First-principles data

We ran PBEsol+DMFT on the point defect Au_Fe (site 1 of 3) in GaFe in #166 (1 of 13 replaced) and found that its largest lasting moment of a d shell in the paramagnet is 1.608 μB and its largest instantaneous moment of a d shell is 2.218 μB.
We ran DFT-r2SCAN on the point defect Zn_Cd in CdCu₂GeS₂Te₂ in #5 (1 of 4 replaced) and found that its lattice constant a is 12.52 Å, its lattice constant b is 5.787 Å, its lattice constant c is 5.791 Å, its mean distance from the doped site to its 4 nearest neighbours is 2.550 Å and its change in volume per atom is -1.425 %.